Simulation summary

Within DFT-PBEsol, Ta substituting for Hf in HfO2 (P42/nmc) (1 in 8) (remark: doubtful) is found to have a maximum local spin moment of 0.667 Bohr magnetons. Within rev-vdW-DF2, BeFeCo2 (Fm-3m) is found to have a maximum local spin moment of 2.393 Bohr magnetons. Within DFT-PBE, substitutional Mo on the Mn site (Mo_{Mn}) in VMn (Pm3̄m) (with 12.5% molybdenum) (remark: doubtful) is found to have a maximum local spin moment of 0.439 Bohr magnetons. TiVW₂O₁₀ (Pmm2) was studied in DFT-PBE, where its maximum local spin moment equals 0.422 Bohr magnetons. ilmenite-type NiTiO₃ was studied in r2SCAN+rVV10, where its maximum local spin moment equals 1.623 Bohr magnetons. Experiment gives it an ordered moment of 2.3 μB (for Ni, neutron diffraction). Within DFT-PBEsol, a neutral vacant O site (Va_{O}) (1-fold site) in MgV₂O₆ (Amm2) (calculated in a cell of 36 atoms) (remark: doubtful) is found to have a maximum local spin moment of 0.800 Bohr magnetons. Within DFT-PBEsol, a neutral vacant Si site (Va_{Si}) (site 1 of 2) in ordered Ge₁.₅Si₁.₅N₄ (C2) (calculated in a cell of 28 atoms) (remark: doubtful) is found to have a maximum local spin moment of 0.489 Bohr magnetons. Within DFT (LDA), KFeCl₃ (001) (Pnma) (film 14.2 angstroms in thickness) is found to have a maximum local spin moment of 3.472 Bohr magnetons.